Calculated properties

crystal  case  functional  result
gaseous OsBr⁺  quintet, cation of: osmium monobromide  ωB97X-D3(BJ)  Os–Br distance 2.261 angstrom
gaseous OsBr3⁺  triplet, cation of: osmium tribromide  ωB97X-D3(BJ)  center-to-ligand Os-Br separation 2.246 angstrom; Br-Os-Br bond angle 120 °
gaseous OsBr4⁻  quartet, anion of: osmium tetrabromide  ωB97X-D3(BJ)  center-to-ligand Os-Br separation 2.426 angstrom; narrowest Br–Os–Br angle 90 °; largest Br–Os–Br bond angle 180 °
gaseous OsBr2⁻  quartet, anion of: osmium dibromide  ωB97X-D3(BJ)  center-to-ligand Os-Br separation 2.414 angstrom; Br-Os-Br bond angle 180 °